Calculated properties

Calculations on the aqueous cleavage of the B-N bond of B(NH2)(OH)-NHB(NH2)2 (a cluster model of boron nitride) by acid hydrolysis with H3O⁺ (3 additional explicit water molecules, 1 M etchant, associative mechanism) with LC-ωPBE-D3(BJ)/SMD//B3LYP-D4 (remark: this method missed its lab check) yield a Gibbs free energy change for forming the third intermediate (adduct) from the isolated reactants at 25 °C of -53.1 kJ mol⁻¹, a Gibbs free energy change at 25 °C on going from the separated reactants to transition state 4 (breaking of the B-N bond) of -5.4 kJ mol⁻¹ and a Gibbs energy ΔG of the post-reactive complex relative to the reactants at infinite separation (25 °C) of -32.8 kJ mol⁻¹.
With r2SCAN+rVV10, we obtain for the reaction Y(acac)2* + F* + Hacac(g) → Y(acac)3* + HF(g) at a top Y atom (originally bonded to 8 F) on YF3(010) (1.66 nm² cell) (remark: not checked against measurements; a state may be metastable) a ligand uptake energy (negative = exothermic) of 0.43 eV.
Calculations on an interstitial Y solute atom in organically modified silicate glass (SiCOH) with two methyl groups to every three Si (q = +1, mean over supercells) with DFT-r2SCAN (remark: the glass is a bond-switching model; charge or spin leaves the guest in some cells; an electronic state is unsure; a saddle is unconfirmed) yield a Bader charge of yttrium (Y) at the saddle point of the diffusion hop of 2.00 e, a total magnetic moment at the transition state of migration of 0 Bohr magnetons, a minimum Y–neighbour separation at the saddle point of the migration path of 2.15 Å and an E_strain of the glass (transition state of migration) of 8.79 eV.
Calculations on the aqueous conversion of [La(NH2OH)(H2O)7]³⁺ (dodecahedral, singlet, ligand bound by 1 O on N, protonated at amine N) to [La(NH2OH)(H2O)8]³⁺ (tricapped trigonal prismatic, singlet, ligand bound by 1 O on NH, protonated at coordinated O on N) (balanced by liquid water; ligand, in any protonation state: hydroxylamine) with ωB97M-V/SMD//B3LYP-D4 with 12 explicit outer waters and a learned potential's vibrations (remark: not checked against measurements; unsure by about 10 kJ/mol) yield a standard Gibbs free energy change at 25 °C of 22.0 kJ mol⁻¹.
With DFT-r2SCAN, we obtain for gadolinium-doped wurtzite GaN (33.3% of cation sites) ((0001) film, -3% biaxial strain, one Ga32Gd16N48 SQS, single-domain) (remark: the same calculation in r2SCAN+rVV10 missed its lab check) an effective thin-film piezoelectric coefficient d33,f (substrate-clamped, along the surface normal) of 2.38 pm/V.
With CCSD(T)//ωB97X-D3(BJ), we obtain for the CBr3⁻ + I dissociation channel of electron attachment to an isolated CBr3I molecule (remark: not checked against measurements) a thermodynamic threshold (T = 0 K) of -0.74 eV.
With LAK on r2SCAN geometries, we obtain for an O atom (bonded to 2 In and 1 Zn at 1.93 to 2.19 Å) in amorphous In-Ga-Zn oxide (In:Ga:Zn = 5:1:6) (defect-free, quenched sample 3) (remark: such values missed their lab check; a learned potential made the glass) a ¹⁷O NMR quadrupolar coupling parameter C_Q of 3.91 MHz.
With r2SCAN+rVV10, we obtain for Au/α-Al2O3(0001) (single adatom, clean surface) a d_min(adatom–O) at the saddle point of the lowest-energy hopping path of 2.28 Å, a saddle-point height over the outermost atom of the clean surface, lowest-energy hopping path of 2.01 Å, a QTAIM (Bader) charge at the saddle point of the lowest-barrier hop of -0.14 e and an absolute Hirshfeld spin moment of the adatom at the saddle point of the easiest hop of 0.75 Bohr magnetons.
With LAK ΔSCF on r2SCAN geometries, we obtain for an In atom (with a share of the trapped electrons; neighbours O at 2.11, 2.14, 2.21, 2.24 and 2.34 Å; nearest metal In at 3.03 Å; 4.46 Å from the defect) at interstitial H (charge -1; as a hydroxyl; nearest metals Ga at 2.4 Å, In at 2.8 Å, In at 2.8 Å, Ga at 2.9 Å and Zn at 2.9 Å) in amorphous InGaZnO4 with a low mass density of 5.53 g cm⁻³ (remark: not checked against measurements; a learned potential made the glass; it may ionize in a larger cell; metals trap two of the electrons, and in HSE06 such forms are almost never as stable as charge +1; includes a lasting rearrangement of the glass; without the cell's charged background, about 0.2 eV higher per unit of positive charge) an In 3d core-level shift (CLS) from the mean In binding energy in the pristine film of -0.18 eV.
With harmonic transition-state theory on r2SCAN+rVV10//rev-vdW-DF2, we obtain for SiClOCH(CH2N(CH3)2)(CH3)* → dmap* + SiCl* on Si-terminated NiSi2(111) (dmap: 1-dimethylamino-2-propoxide) (remark: the same calculation in rev-vdW-DF2 missed its lab check on barriers) a log10(kf/s⁻¹) at 200 °C of 10.8, a log10(kf/s⁻¹) at 300 °C of 11.2, a log10(kf/s⁻¹) at 400 °C of 11.4 and a common logarithm of the rate constant of the back reaction in s⁻¹ per site, at 300 °C and unit coverages of 8.6.
Calculations on a Ga atom (bonded to 4 O; 3.91 Å from the defect) at interstitial H (charge -1; as H on metal; nearest metals In at 1.9 Å, In at 2.0 Å, Ga at 2.8 Å, Ga at 3.0 Å and In at 3.3 Å) in a-InGaZnO (In:Ga:Zn = 2:2:1) with DFT-r2SCAN (remark: not checked against measurements; a learned potential made the glass; usually not the lowest form at this charge; without the cell's charged background, about 0.2 eV higher per unit of positive charge; with the core hole its sign may differ) yield an initial-state Ga 1s core-level binding energy shift relative to the Ga average in the defect-free film of -0.08 eV and a Ga 1s binding energy shift in the initial-state approximation, relative to the same atom without the defect of -0.10 eV.
With LAK on r2SCAN geometries, we obtain for a Ga atom (with a share of the trapped electrons; neighbours O at 1.88, 1.91 and 2.07 Å; nearest metal In at 2.81 Å; 1.28 Å from the defect) at an O vacancy (charge 0; the missing O was bonded to 1 In and 3 Ga; nearest metals Ga at 1.3 Å, In at 2.2 Å, Ga at 2.4 Å, Ga at 3.0 Å and In at 3.5 Å) in non-crystalline In-Ga oxide of metal composition In:Ga = 1:5 (remark: such values missed their lab check; a learned potential made the glass) a ⁷¹Ga QCC (C_Q) of 34.6 MHz and an EFG tensor asymmetry of 0.60.